o-HfO₂ (space group Pca2₁, orthorhombic), complex formed by a lanthanum atom occupying a hafnium lattice site and a tantalum atom occupying a hafnium lattice site (La(Hf)–Ta(Hf)) by HSE06 (remark: some electrons of La_Hf–Ta_Hf(-6) may be the host's own; La_Hf–Ta_Hf(-6) may not be converged; some electrons of Ta_Hf(-5) may be the host's own; Ta_Hf(-5) may not be converged) => binding energy (positive if they attract) (Fermi level at the conduction band's bottom) -0.28 eV